{"formula": "monoclinic Li2WO3(TeO3)", "sg": "P2_1/c, monoclinic", "xc": "GGA-PBE", "a [angstrom]": 5.430, "cell parameter along the b axis [angstrom]": 13.260, "c-axis length [angstrom]": 8.617, "lattice angle β [degrees]": 124.99}